First-principles data

When an extra Ge atom in amorphous InGaZnO4 (charge +4, Fermi level at mid-gap, mean over cells' lowest sites) is calculated with r²SCAN+rVV10 on r²SCAN geometries (remark: not checked against measurements; a learned potential made the glass), the formation energy with μ_Ge = E(bulk Ge) is -3.96 eV and the insertion energy relative to an isolated Ge atom is -8.02 eV.
We ran optB86b-vdW on r²SCAN geometries on an Ag substitutional on Ti in TiB2 (P6/mmm) (rich conditions defined by equilibrium with the elemental solids or by vacancy formation energies falling to zero, other intermetallic or compound phases disregarded) (remark: not checked against measurements; may not be converged with the cell's size) and found that its E_sol(Ag), Ti-rich, μ_Ag = E_bulk(Ag) is 6.73 eV and its E_sol(Ag), B-rich, μ_Ag = E_bulk(Ag) is 3.44 eV.
We ran RPBE on r²SCAN geometries on an extra Au atom in amorphous Ni50Zr50 (relaxed from the largest voids, mean over sites) (remark: not checked against measurements; a learned potential made the glass) and found that its formation energy with μ_Au = E(bulk Au) is -0.52 eV.
When a single Ge atom inserted into an amorphous SiN:H network with 20 at.% H (charge state +2, EF at midgap, averaged over the lowest-energy site of each cell) is calculated with HSE06 on r²SCAN geometries (remark: not checked against measurements; the glass is a bond-switching model; the guest binds to a flaw of the glass in some cells), the insertion energy relative to an isolated Ge atom is -0.86 eV.
When interstitially incorporated Li in amorphous Si3N4 (charge state +1, EF at midgap, averaged over the lowest-energy site of each cell) is calculated with PBEsol on r²SCAN geometries (remark: not checked against measurements; a learned potential made the glass; the guest binds to a flaw of the glass in some cells; the glass settled further in some cells), the formation energy with μ_Li = E(bulk Li) is -1.49 eV and the insertion energy relative to an isolated Li atom is -3.17 eV.
When interstitially incorporated Cu in amorphous Y2Si2O7 (defect charge 0, energetically preferred site of each cell, arithmetic mean over cells) is calculated with HSE06 on r²SCAN geometries (remark: not checked against measurements; a learned potential made the glass), the insertion energy relative to an isolated Cu atom is -0.29 eV.
We ran r²SCAN on r²SCAN+rVV10 geometries on one He atom in amorphous SiBCN with 8 at.% H (Si28B24N54C8H10 model) (min.-energy site, 1 cell, d(center–nearest atom) = 3.03 Å in pristine glass, min. contact d(He···H) = 3.03 Å) (remark: not checked against measurements; the glass is a bond-switching model) and found that its binding energy of the dissolved species in the host (free gas as zero, negative if bound) is 0.00 eV.
We ran r²SCAN on r²SCAN+rVV10 geometries on one Ne atom in Si32C16O48H32 supercell representing OSG (SiCOH) with one CH2 bridge per three oxygen bridges (min.-energy site, 1 cell, d(center–nearest atom) = 2.56 Å in pristine glass, min. contact d(Ne···H) = 2.60 Å) (remark: not checked against measurements; the glass is a bond-switching model) and found that its binding energy of the dissolved species in the host (free gas as zero, negative if bound) is -0.06 eV.